Simulation summary

r2SCAN run on Rb2PuCl6 (10-10) [P-3m1], slab thickness = 18.8 Å finished: total magnetic moment per atom = 0.44 μ_B/atom
PBEsol run on MnBe5Te6 [Cm] finished: total magnetic moment per atom = 0.42 μ_B/atom
WC run on Co2PdSi2 [P4/mbm], (100) surface, 6.6 Å film finished: total magnetic moment per atom = 0.17 μ_B/atom
r²SCAN+D3(BJ)-ATM run on CaIrO4 [P21/c] finished: total magnetic moment per atom = 0.17 μ_B/atom
HSE06 run on FePt2Ni (100) [I-4m2], slab thickness = 9.3 Å finished: total magnetic moment per atom = 1.31 μ_B/atom
r2SCAN run on FeCo4Ni7 (001) [P-1], slab thickness = 6.0 Å finished: total magnetic moment per atom = 1.30 μ_B/atom
PBEsol run on CoNiRu2Cu3 [Imm2] finished: total magnetic moment per atom = 0.12 μ_B/atom
r2SCAN run on CoNiB [Fdd2], (010) surface, 4.6 Å film finished: total magnetic moment per atom = 0.39 μ_B/atom
r2SCAN run on FeBi2F8 (001) [C2/m], slab thickness = 8.8 Å finished: total magnetic moment per atom = 0.36 μ_B/atom
HSE06 run on HfMn4As2 [P42/mnm] (remark: doubtful) finished: total magnetic moment per atom = 1.83 μ_B/atom
r²SCAN+SOC run on MnIr3Al2 [P-3m1] finished: total magnetic moment per atom = 0.71 μ_B/atom
r²SCAN+rVV10 run on Ti6Fe2CoIr3 [I4mm] finished: total magnetic moment per atom = 0.26 μ_B/atom